CoBi2O6 (space group P-31m) | PBEsol (remark: doubtful: two programs disagree under PBEsol) | density of states within about 0.2 eV of the Fermi level 0.548 states/eV per atom | spin polarisation near the Fermi level -44.66 %
NbSe4Zr (space group I-4m2) | LDA | density of states within about 0.2 eV of the Fermi level 0.376 states/eV per atom
Ag2In4Zr (space group P4/mmm) | HISS | density of states within about 0.2 eV of the Fermi level 0.266 states/eV per atom
AuCu5 (space group P-62m), constrained to the AuZn5 lattice | HSE06 | density of states within about 0.2 eV of the Fermi level 0.257 states/eV per atom
AgBaPd2Pt2 (space group Imm2) | HSEsol | density of states within about 0.2 eV of the Fermi level 0.321 states/eV per atom
Al2LiLu3 (space group P4/mmm) | r²SCAN | density of states within about 0.2 eV of the Fermi level 0.468 states/eV per atom
CuZnZr (space group P-6m2), constrained to the ZrAuCu lattice | HSE06 | density of states within about 0.2 eV of the Fermi level 0.564 states/eV per atom | mean Fermi velocity 4.342 10⁵ m/s
HfZr2 (space group P6/mmm), -1% biaxial strain in the (0001) plane | TM | density of states within about 0.2 eV of the Fermi level 0.722 states/eV per atom | mean Fermi velocity 3.845 10⁵ m/s | energy relative to the unstrained cell 3.670 meV/atom | mean in-plane stress, positive in tension -2.591 GPa
FO2Pd (space group C2221), constrained to the NiO2F lattice | rVV10+U | density of states within about 0.2 eV of the Fermi level 0.391 states/eV per atom
Ni2TeY2 (space group P-6m2) | WC | density of states within about 0.2 eV of the Fermi level 1.196 states/eV per atom
AsLuNi (space group P63/mmc) | PBEsol+SOC (remark: doubtful) | density of states within about 0.2 eV of the Fermi level 0.367 states/eV per atom
BaSnZn2 (space group R-3m) | PBEsol | density of states within about 0.2 eV of the Fermi level 0.646 states/eV per atom | mean Fermi velocity 4.828 10⁵ m/s | shear modulus (Hill average) 15.70 GPa | Young's modulus (Hill average) 41.47 GPa | elastic constant C11 72.22 GPa | elastic constant C12 32.08 GPa
Cu2NiSr (space group R3m) | LDA (VWN) | density of states within about 0.2 eV of the Fermi level 0.469 states/eV per atom | mean Fermi velocity 5.285 10⁵ m/s
PScTa (space group P4/nmm) | r²SCAN | density of states within about 0.2 eV of the Fermi level 0.458 states/eV per atom | Drude plasma energy (mean over directions) 4.015 eV | Drude plasma energy (in the basal plane) 4.468 eV | Drude plasma energy (along c) 2.905 eV | resistivity times mean free path, ρλ (mean over directions) 16.39 10⁻¹⁶ Ω m² | resistivity times mean free path, ρλ (in the basal plane) 13.53 10⁻¹⁶ Ω m²
W2NbRu2Cu (space group P4mm), on the lattice of Ta2NbRu2Cu | HSE06 | density of states within about 0.2 eV of the Fermi level 0.611 states/eV per atom
CLaTi (space group Pmmn) | r²SCAN | density of states within about 0.2 eV of the Fermi level 0.997 states/eV per atom | resistivity times mean free path, ρλ (mean over directions) 15.61 10⁻¹⁶ Ω m²